First-principles data

Task: estimate the DD-RSH-CAM result for As on Mg's site in MgZnSe2 [P-4m2] (an ordered alloy).
Answer: shortest As–Se bond length, q = -1 2.53 Å and As off-site displacement, q = -1 0.90 Å